DFT results

Task: estimate the GGA-PBEsol result for ZnBiTe [Pmn21] (remark: without LO-TO splitting).
Answer: maximum zone-center phonon frequency (no LO-TO splitting) 148 cm⁻¹

Task: estimate the optB88-vdW result for TiRuCN [P-3m1].
Answer: volume 10.2 Å3/atom

Q: What does GGA-PBEsol give for Ga4NAs2P [R3m]?
A: The volume is 19.1 Å3/atom.

Task: estimate the MGGAC result for Ba2ZrS2Te2 [I4/mmm].
Answer: calculated minimum direct energy gap 0.538 eV

Q: What does MS-PBEl give for Ba4Ag3AuSb4 [C2] (remark: doubtful: it includes the strain energy of another functional's geometry)?
A: The enthalpy of mixing ΔH_mix from the I41md end members BaAgSb and BaAuSb is 1.329 meV atom⁻¹.

Task: estimate the HSE06 result for Ag4ICl3 [Pm-3m].
Answer: calculated bandgap energy 1.90 eV

Q: What does HSE06 give for Nb3Cr [P4/mmm]?
A: The E_f is 0.30 eV/atom.

Q: What does r²SCAN give for CaZnO2 [R-3m]?
A: The volume is 16.1 Å3/atom.

Q: What does RPA@r2SCAN give for molybdenum phosphide [Fm-3m]?
A: The total energy with respect to the WC structure type is 672.6 meV atom⁻¹.

Task: estimate the HISS result for CdPb4SSe4 [I-4m2].
Answer: volume 36.3 Å3/atom

Task: estimate the WC result for Ti4Al3 [P6/mmm] (+4.5% shear strain between [1-100] and [0001]).
Answer: D(E) averaged from about 0.2 eV below to about 0.2 eV above EF 0.609 states/eV per atom

Task: estimate the PET-OMAD-S (machine-learned potential) result for HfS2 [Fd-3m].
Answer: isotropic Poisson ratio (VRH) 0.230, polycrystalline longitudinal sound velocity 3.712 km/s, shear sound speed (polycrystalline) 2.198 km/s and θD from the mean sound velocity 258.3 K